First-principles data

compound, system, functional, remark, result
CH3CH2I adsorbed on Ru(0001) precovered with 9.8 O per nm², 1.02 nm² cell, r2SCAN+rVV10//rev-vdW-DF2, the same calculation in rev-vdW-DF2 missed its lab check on clean surfaces, Ead (negative = bound) -1.45 eV; adsorption energy relative to that on the clean surface (positive = destabilized) 0.19 eV
N2H4 adsorbed on Ir(111) precovered with 2.9 PF3 per nm², 1.03 nm² cell, r2SCAN+rVV10//rev-vdW-DF2, the same calculation in rev-vdW-DF2 missed its lab check on clean surfaces, Ead (negative = bound) -2.00 eV; adsorption energy relative to that on the clean surface (positive = destabilized) 0.00 eV
Al(CH3)3 adsorbed on Mo(321) precovered with 10.8 F per nm², 1.11 nm² cell, RPBE//rev-vdW-DF2, the same calculation in rev-vdW-DF2 missed its lab check on clean surfaces; a pose with a barely broken bond is lower; an adsorbed state may be short-lived; it may split as it lands, Ead (negative = bound) 0.28 eV